Simulation summary

Task: estimate the DFT (r2SCAN) result for a free-standing (100) nanofilm (thickness 1.16 nm) of iridium (Fm-3m) (6 atomic layers, with 6.7 H atoms/nm² adsorbed in an ordered layer on the top face).
Answer: DOS(E<sub>F</sub>) normalised by the number of atoms in the conductor 0.942 states/(eV atom)

Task: estimate the DFT (r2SCAN) result for interstitial Ta in cubic SrTiO3 (Pm-3m) (remark: the spin is unsure; a lower state may be missing).
Answer: number of unpaired electrons per defect of charge +5 0.0 and number of unpaired electrons per defect of charge +4 1

Task: estimate the ωB97M-V//ωB97X-D3(BJ) result for gaseous Ru(O2CH)⁻ (anion of: (formato)ruthenium).
Answer: multiplicity of the electronic ground state 5

Task: estimate the r²SCAN ΔSCF result for an In atom (with a share of the trapped electrons; neighbours O at 2.13 and 2.27 Å; H at 2.34 Å; nearest metal Zn at 2.58 Å; 2.34 Å from the defect) at an O vacancy holding one H (charge -1; as H on metal; the missing O was bonded to 2 In and 2 Zn; nearest metals Zn at 1.7 Å, Zn at 1.9 Å, In at 2.7 Å, In at 2.7 Å and Ga at 3.2 Å) in amorphous InGaZnO4 (cooled at 270 K/ps) (remark: not checked against measurements; a learned potential made the glass; metals trap two of the electrons, and in HSE06 such forms are almost never as stable as charge +1; includes a lasting rearrangement of the glass; without the cell's charged background, about 0.2 eV higher per unit of positive charge).
Answer: In 3d binding energy relative to the average for indium in the defect-free film 0.32 eV

Task: estimate the r²SCAN+rVV10//rev-vdW-DF2 result for the reaction RhCl(PF3)2* + H* → Rh(PF3)2* + HCl* on Rh(111) (remark: the same calculation in rev-vdW-DF2 missed its lab check; probably too high; only an estimate, as no saddle converged; the slab's lower magnetic state isn't used).
Answer: transition-state energy relative to the separately adsorbed reactants 1.77 eV

Q: What does r²SCAN + transition-state theory with r²SCAN vibrations give for Vac<sub>Al</sub> in AlHf (Cmcm) (remark: this method missed its lab check on diffusion in compounds)?
A: The log10 D<sub>d</sub> ∥ a (defect diffusivity in cm²/s, T = 300 °C) is -17.1.

Task: estimate the harmonic transition-state theory on rev-vdW-DF2 result for the dissociation of adsorbed EtCpH into adsorbed EtCp and H on Mo(110) (EtCpH: 1-ethylcyclopentadiene) (remark: this method missed its lab check on barriers).
Answer: lg(k<sub>fwd</sub>/s⁻¹) at 200 °C 11.5, lg(k<sub>fwd</sub>/s⁻¹) at 300 °C 11.8, lg(k<sub>fwd</sub>/s⁻¹) at 400 °C 12.0, log10 of the reverse rate constant in s⁻¹ at 300 °C, per site at unit coverages 4.2 and log10 of the probability of reaction per surface impingement from the gas at 300 °C 0.0

Task: estimate the hybrid DFT (HSE06) result for the F<sub>O</sub>–Ti<sub>Hf</sub> center in ferroelectric orthorhombic hafnium dioxide (in its lowest form at each charge) (remark: its two charges lie on unlike sites or axes; not checked against measurements).
Answer: trap level E<sub>t</sub> − E<sub>v</sub> (0/+1) 3.35 eV, linear pressure coefficient of ε(+1/0) − E<sub>VBM</sub> 16 meV/GPa and pressure coefficient of E<sub>C</sub> − ε(+1/0) -7 meV/GPa